Computed values

Formula  System  Method  Remark  Lower limit of log10(uptake rate on oxidized TiN / uptake rate on SiO2) at 150 °C  Lower limit of log10(uptake rate on oxidized TiN / uptake rate on SiO2) at 250 °C  Lower limit of log10(uptake rate on oxidized TiN / uptake rate on SiO2) at 350 °C  Upper limit of lg(R_TiN,ox/R_SiO2) at T = 150 °C  Upper limit of lg(R_TiN,ox/R_SiO2) at T = 250 °C  Upper limit of lg(R_TiN,ox/R_SiO2) at T = 350 °C
TiN(111), with a full layer of O in the places of the next N, and H on one O in three versus amorphous SiO2 with 4.1 OH per nm²  initial uptake of (benzene)(1,3-cyclohexadiene)ruthenium with no inhibitor, precursor at 10 Pa  transition-state theory on r2SCAN+rVV10 (no better than guessing on published processes)  this method missed its lab check on sticking probabilities; first steps on ideal surfaces, not a film's selectivity; one patch of a glass that a learned potential made; the limits are for a further step that takes 1 s or no time; the slab has a lower form; this approach missed its lab check on selectivity; uptake on SiO2 may be too low; uptake on oxidised TiN may be too low  -12.0  -12.1  -12.2  -9.3  -4.2  -1.1